- BaMgAu2Ga2 (P-3m1, #164): DFT (r2SCAN) states at the Fermi level per eV per atom of its element (Ba 5d) 0.54, states at the Fermi level per eV per atom of its element (Au 5d) 0.078, states at the Fermi level per eV per atom of its element (Ga 4s) 0.039, states at the Fermi level per eV per atom of its element (Ga 4p) 0.59
- Cu3SiSe2S2 (C2, #5): DFT (r2SCAN) states at the Fermi level per eV per atom of its element (Cu 3d) 0.86, states at the Fermi level per eV per atom of its element (Si 3p) 0.051, states at the Fermi level per eV per atom of its element (Se 4p) 0.92, states at the Fermi level per eV per atom of its element (S 3p) 0.65
- Nb2MnCo9 (P4/mmm): DFT (r2SCAN) states at the Fermi level per eV per atom of its element (Nb 4d) 0.25, states at the Fermi level per eV per atom of its element (Mn 3d) 0.60, states at the Fermi level per eV per atom of its element (Co 3d) 0.72
- Ti2AlSb3 (P-4m2, #115): DFT (r2SCAN) states at the Fermi level per eV per atom of its element (Ti 3d) 0.88, states at the Fermi level per eV per atom of its element (Al 3p) 0.22, states at the Fermi level per eV per atom of its element (Sb 5s) 0.008, states at the Fermi level per eV per atom of its element (Sb 5p) 0.15